Calculated properties

We ran PBEsol on HSE06 geometries on the vacancy-In pair (V_Si–In_Si) in diamond cubic Si (#227) (charge -2, spin 1/2, about C2h symmetry, nucleus: Si with 4 Si at 2.35 to 2.36 Å, 3.91 Å from the atom with the most spin, mean of 4 alike) and found that its local spin population from Voronoi analysis is 0.015 electrons.

We ran DD-PBE0 on HSE06 geometries on the Cu-N pair (Cu_i–N_O) in alpha-quartz SiO2 (#154) (charge +2, spin 1, about C1 symmetry, nucleus: Cu with 1 N at 1.85 Å and 2 O at 1.91 to 2.21 Å, part of the defect, 1.85 Å from the atom with the most spin) and found that its local spin population from Voronoi analysis is 0.841 electrons.

We ran DD-PBE0 on HSE06 geometries on the vacancy-C pair (V_N–C_Si) in beta-Si3N4 (charge 0, spin 1/2, on the N site with 3 Si at a mean 1.73 Å, about Cs symmetry, nucleus: Si with 3 N at 1.76 to 1.79 Å, 3.34 Å from the atom with the most spin) and found that its local spin population from Voronoi analysis is 0.013 electrons.

We ran HSE06 on a C-on-O substitution in monoclinic HfO2 (charge +3, spin 1/2, on the O site with 3 Hf at a mean 2.08 Å, about C1 symmetry, nucleus: Hf with 6 O at 2.06 to 2.19 Å and 1 C at 2.31 Å, 2.31 Å from the atom with the most spin) and found that its local spin population from Voronoi analysis is 0.092 electrons, its l = 0 projected spin population in the atom's PAW sphere is 0.001 electrons, its PAW-sphere p spin population of the atom is 0.006 electrons and its d-orbital spin population in the atom's PAW sphere is 0.077 electrons.

When the vacancy-P pair (V_Si–P_Si) in 4H-SiC (4H polytype, charge -1, spin 1, on the hexagonal site of Si and the quasi-cubic site of Si, about Cs symmetry, nucleus: Si with 4 C at 1.82 to 1.90 Å, 1.82 Å from the atom with the most spin, mean of 2 alike) is calculated with HSE06, the local spin population from Voronoi analysis is 0.002 electrons, the l = 0 projected spin population in the atom's PAW sphere is -0.003 electrons, the PAW-sphere p spin population of the atom is -0.007 electrons and the d-orbital spin population in the atom's PAW sphere is 0.008 electrons.

We ran r2SCAN on HSE06 geometries on the H-H pair (H_i–H_i) in HfZrO4 (#7) (polar orthorhombic phase, Hf and Zr in alternate (001) planes, charge -1, spin 1/2, about C1 symmetry, nucleus: Zr with 7 O at 2.06 to 2.33 Å and 1 H at 2.22 Å, 3.71 Å from the atom with the most spin) (remark: this charge is never the stable one) and found that its local spin population from Voronoi analysis is 0.151 electrons.

When interstitial C in zinc-blende SiGe (#216) (an ordered alloy, charge +1, spin 1/2, about C2v symmetry, nucleus: C with 2 Si at 1.84 Å and 1 Ge at 1.88 Å, part of the defect and with the most spin) is calculated with PBEsol on HSE06 geometries (remark: sensitive to the k-mesh), the local spin population from Voronoi analysis is 0.200 electrons.

We ran DD-PBE0 on HSE06 geometries on a vacancy on the P sublattice in zinc-blende GaP (charge +2, spin 1/2, about C3v symmetry, nucleus: P with 4 Ga at 2.35 to 2.36 Å, 5.77 Å from the atom with the most spin, mean of 3 alike) (remark: this charge is never the stable one) and found that its local spin population from Voronoi analysis is 0.007 electrons.